DFT results

Crystal & Functional & Result \\
\hline
Ag(100)|MgO|NiO at −1.2% strain & VASP (PBE+U) & φ 3.69 eV; ΔE$_{ord}$ 49.6 meV; work of separation per unit area 0.331 J/m^2 \\
Mo(100)|MgO|CaO|MnO at −2% strain & PBE+U & φ 2.84 eV; ΔE$_{ord}$ 19.9 meV; film stress–thickness product -4.92 N/m; work of separation per unit area 2.96 J/m^2 \\
gold (100) surface with successive layers of MgO, NiO and MgO at a compressive strain of 2% & VASP (PBE+U) & φ 3.62 eV; ΔE$_{ord}$ 63.7 meV; work of separation per unit area 0.338 J/m^2 \\
palladium (100) surface coated with NiO and then MgO at a compressive strain of 0.3% & our DFT code (r2SCAN) & φ 3.16 eV; ΔE$_{ord}$ 49.7 meV; work of separation per unit area 1.32 J/m^2 \\
Pd(100)|NiO|NiO|NiO at −1.2% strain & our DFT code (r2SCAN) & φ 3.95 eV; ΔE$_{ord}$ 122 meV; film stress–thickness product -23.6 N/m; work of separation per unit area 1.51 J/m^2 \\